Simulation summary

Q: What does r2SCAN meta-GGA give for a tetragonal Mg$_{4}$InGa$_{7}$Te$_{16}$(0 0 1) slab (space group P$\bar{4}$) (remark: may be polar)?
A: The surface formation energy is 0.6 J/m^2.

Task: estimate the r2SCAN meta-GGA result for orthorhombic Ca$_{3}$La$_{2}$Th$_{4}$Sb$_{9}$ (space group Immm).
Answer: incompressibility 58 GPa

Q: What does r2SCAN meta-GGA give for tetragonal Sc$_{2}$Hf$_{8}$Sn$_{2}$N$_{9}$ (space group P4/mmm)?
A: The formation energy per atom is -1.7 eV atom⁻¹.

Task: estimate the r2SCANh result for trigonal Ba$_{3}$PdHf$_{2}$O$_{9}$ (space group P$\bar{3}$m1).
Answer: atomic volume 14 Å³ per atom

Q: What does r2SCAN meta-GGA give for a WC-type RuB(20$\bar{2}$1) slab?
A: The surface formation energy is 3.1 J/m^2.

Q: What does GGA-PBEsol give for a rhombohedral Li$_{3}$Ni$_{2}$(01$\bar{1}$8) slab (space group R$\bar{3}$m)?
A: The surface formation energy is 0.8 J/m^2.

Task: estimate the r2SCAN meta-GGA result for trigonal BaPaTaO$_{6}$ (space group P312) (element: O).
Answer: E$_{f}$(V_O) at the surface 5.95 eV

Q: What does a fit to the RPA's screening (on r2SCAN's bands) give for rhombohedral NdAgS$_{2}$ (space group R$\bar{3}$m)?
A: The range-separation parameter is 1.31 Å⁻¹.

Q: What does r2SCAN meta-GGA give for rhombohedral Cu$_{4}$Ti$_{3}$O$_{8}$ (space group R$\bar{3}$m)?
A: The formation energy per atom is -2.1 eV atom⁻¹.

Task: estimate the GGA-PBEsol result for the (331) surface of LiCuAl2 (space group F-43m).
Answer: surface formation energy 0.9 J/m^2

Task: estimate the HSE06 hybrid DFT result for cubic Ga$_{2}$WN$_{4}$ (space group Fd$\bar{3}$m).
Answer: calculated minimum direct energy gap 3.16 eV

Q: What does r2SCAN meta-GGA give for the (001) surface of Ta7B4C6 (space group C2/m)?
A: The surface formation energy is 1.4 J/m^2.

Task: estimate the r2SCAN meta-GGA result for an interstitial hydrogen atom in tetragonal LaOs$_{4}$B$_{4}$ (space group P4$_{2}$/n).
Answer: single-atom hydrogen binding energy in the host -0.15 eV, V(host + one H atom) − V(host) 2.0 Å3 and change in the cell's net magnetic moment due to a single hydrogen interstitial 0.00 μB

Task: estimate the r2SCAN meta-GGA result for a tetragonal ScNiRh$_{2}$B(1 0 1) slab (space group P4/mmm) (no spin).
Answer: surface formation energy 2.3 J/m^2

Q: What does r2SCAN meta-GGA give for hexagonal HfTiW$_{2}$C$_{4}$ (space group P6$_{3}$mc)?
A: The formation energy per atom is -0.6 eV atom⁻¹.

Q: What does r2SCAN+U give for triclinic Co$_{8}$OsO$_{4}$(SO$_{4}$)$_{7}$ (space group P1)?
A: The formation energy per atom is -1.4 eV atom⁻¹.